* non-crystalline Ga₂O₃, one Ar atom, energetically preferred site in one glass model, centered 2.26 Å from the nearest atom of the unperturbed network, closest approach Ar–O at 2.68 Å, guest at rest: r2SCAN+rVV10 (remark: a learned potential made the glass; bonds of the glass change) Bader atomic charge Q(Ar) -0.02 e, maximum atomic displacement of the glass 0.49 Å, strain energy of the glass network 0.40 eV, residual strain energy after gas removal 0.04 eV
* non-crystalline Y₂Si₂O₇, one Ar atom, energetically preferred site in one glass model, centered 2.44 Å from the nearest atom of the unperturbed network, closest approach Ar–O at 2.68 Å, guest at rest: r2SCAN+rVV10 (remark: a learned potential made the glass) Bader atomic charge Q(Ar) -0.02 e, maximum atomic displacement of the glass 0.24 Å, strain energy of the glass network 0.23 eV